Simulation summary

Calculations on Li2Sr2PBi in P-6m2 with rMGGAC yield a calculated minimum direct band gap of 1.708 eV.
Calculations on CrB-type ScSi in Cmcm with PET-OMAD-S (machine-learned potential) yield a lowest zone-centre optic mode frequency (negative when imaginary) of 187.5 1/cm.
With LDA, we obtain for AlGa3Ba in I4mm a lowest zone-centre optic mode frequency (negative when imaginary) of 65.23 1/cm.
With r2SCAN, we obtain for Au2YMg in P63/mmc a volume of 21.1 A^3/atom.